Computed values

Cu2WS4 on WS2 by r2SCAN+rVV10 with HSE06 band edges => conduction band offset ΔEc (positive if lower in WS₂) -0.0545 eV
P4/mbm Hf₃Si₂(100) on top of Pm3̄m FeNi₃(100) by r2SCAN+rVV10 => work of separation per unit area 4.57 J/m², smallest cross-interface atomic separation 2.27 Å, V_CPD -0.575 eV
Al₀.₈₇₅In₀.₁₂₅As/GaP₀.₁₈₇₅As₀.₈₁₂₅ heterojunction (substrate: GaAs(001)) by HSE06 + spin-orbit coupling => conduction band offset ΔEc (positive if lower in Al0.875In0.125As) -0.0452 eV, valence band offset ΔEv (positive if lower in GaP0.1875As0.8125) -0.364 eV, theoretical band gap Eg of Al0.875In0.125As 1.87 eV, theoretical band gap Eg of GaP0.1875As0.8125 1.46 eV
Pnma SrH2(011) on Pnma LaAsTe(101) by r2SCAN+rVV10 with HSE06 band edges => valence band offset ΔEv (positive if lower in LaAsTe) -1.80 eV, conduction band offset ΔEc (positive if lower in LaAsTe) 1.95 eV
Immm CsO(011) on Pnma GeSe(100) by r2SCAN+rVV10 => work of separation per unit area 0.295 J/m², smallest cross-interface atomic separation 3.65 Å, interface dipole Δ -2.12 eV
bilayer As2SO6 by r2SCAN+rVV10 (remark: this method failed a lab check: normal stiffness) => normal interface stiffness (Knn) 83.6 GPa/nm
Mo3Si on Ge(111) by r2SCAN with HSE06 band edges => electron injection barrier 0.671 eV, hole injection barrier -0.0181 eV
P3̄m1 SrMg₂Bi₂(0001) on top of Fm3̄m GeTe(111) by r2SCAN+rVV10 => work of separation per unit area 0.553 J/m², smallest cross-interface atomic separation 2.69 Å, interface dipole Δ -0.685 eV
rhombohedral Al2 O7 Sb2 Sr1 in R32 by r2SCAN meta-GGA => enthalpy of formation -2.5 eV per atom
Ni(111)/rock salt-type CaO(110) by r2SCAN+rVV10 (remark: this method failed a lab check: a work of adhesion's change between two substrates) => interface separation energy 1.67 J/m², W_adh (upper limit 2 × metal surface energy) 1.67 J/m², contact angle (CA) 109 °; vs experiment: Ni on CaO: work of adhesion 0.697 J/m² (liquid metal, sessile drop)
W(110)/scheelite-type LiYF₄(101) by r2SCAN+rVV10 with HSE06 band edges => electron injection barrier 4.00 eV
Pm3̄m PrB₆(111) on top of R3̄m Bi₂Te₃(0001) by r2SCAN+rVV10 => smallest cross-interface atomic separation 2.93 Å, interface dipole Δ -0.177 eV
Lu/Ge(110) contact by r2SCAN with HSE06 band edges => electron injection barrier 0.452 eV, hole injection barrier 0.201 eV
Fm3̄m Li₂S(110)/I4̄2d CuInSe₂(110) interface by r2SCAN+rVV10 with HSE06 band edges => valence band offset ΔEv (positive if lower in CuInSe₂) -1.78 eV, conduction band offset ΔEc (positive if lower in CuInSe₂) 1.81 eV
zinc-blende GaAs in F4̄3m, (1 0 0) slab by r2SCAN+rVV10 => specific surface energy 1.1 J/m²; vs experiment: GaAs (F-43m): surface energy 0.73 J/m² (single crystal, (110) face, indentation bend fracture)
P3₁21 Se(101̄0)/Fd3̄m Si(110) interface, fit 3 by r2SCAN+rVV10 with HSE06 band edges => valence band offset ΔEv (positive if lower in Si) -0.100 eV, conduction band offset ΔEc (positive if lower in Si) 0.359 eV